Task: estimate the r2SCAN meta-GGA result for tetragonal Zr<sub>2</sub>TaGe<sub>2</sub> (No. 127).
Answer: modulus of rigidity (G) 101 GPa and Young's modulus (Y) 248 GPa

Task: estimate the r2SCAN+rVV10 result for RhInSb (Cmce).
Answer: modulus of rigidity (G) 52 GPa and Young's modulus (Y) 136 GPa

Q: What does r2SCAN meta-GGA give for RbYO2 (R-3m)?
A: The modulus of rigidity (G) is 52 GPa and the Young's modulus (Y) is 130 GPa.

Q: What does r2SCAN meta-GGA give for orthorhombic Mn<sub>2</sub>Ni (No. 62)?
A: The modulus of rigidity (G) is 59 GPa and the Young's modulus (Y) is 150 GPa.

Q: What does r2SCAN+rVV10 give for Al8SbAs7 (F-43m)?
A: The modulus of rigidity (G) is 43 GPa and the Young's modulus (Y) is 107 GPa.

Q: What does r2SCAN meta-GGA give for tetragonal ZrNi<sub>4</sub>P<sub>2</sub> (No. 136)?
A: The modulus of rigidity (G) is 90 GPa and the Young's modulus (Y) is 237 GPa.

Q: What does r2SCAN+rVV10 give for CaHfN2 (R-3m)?
A: The modulus of rigidity (G) is 144 GPa and the Young's modulus (Y) is 344 GPa.

Q: What does r2SCAN+rVV10 give for Al3O3N (R-3m)?
A: The modulus of rigidity (G) is 150 GPa and the Young's modulus (Y) is 372 GPa.
As measured, Al3O3N (spinel, Fd-3m) has a Young's modulus of 330 GPa (298 K).